First-principles data

clean Ru(0001) vs. amorphous SiO₂ with 4.1 OH/nm², initial uptake of tricarbonyl(trimethylenemethane)ruthenium after the inhibitor 2,2,6,6-tetramethyl-3,5-heptanedione (enol) (100 Pa; a full layer wherever it stays), p_precursor = 10 Pa / transition-state theory on rev-vdW-DF2//r²SCAN+rVV10 (no better than guessing on published processes) (remark: this method missed its lab check on sticking probabilities; first steps on ideal surfaces, not a film's selectivity; one patch of a glass that a learned potential made; the reference surface relaxed to a lower form; the slab has a lower form; this approach missed its lab check on selectivity; uptake on Ru(0001) is rough; uptake on SiO2 is rough) / log10 of the uptake rate on Ru(0001) over that on SiO2 (150 °C) -15.6